First-principles data

| crystal | space group | functional | result |
|---|---|---|---|
| CdI2-type hafnium diselenide | - | PBE+D3(BJ) | Hill shear modulus 26.93 GPa; E$_{VRH}$ 64.89 GPa; elastic constant C$_{11}$ 120.2 GPa; elastic constant C$_{12}$ 23.43 GPa; elastic constant C$_{13}$ 8.82 GPa |
| ordered AlP$_{0.25}$As$_{0.75}$ | Amm2 | PET-MAD-S 1.6 (machine-learned potential) | Hill shear modulus 41.69 GPa; E$_{VRH}$ 104.4 GPa; ν (Hill average) 0.253; empirical Vickers hardness estimate 6.295 GPa; v$_{L}$ (polycrystal) 6.102 km s⁻¹; polycrystalline shear wave velocity 3.511 km s⁻¹ |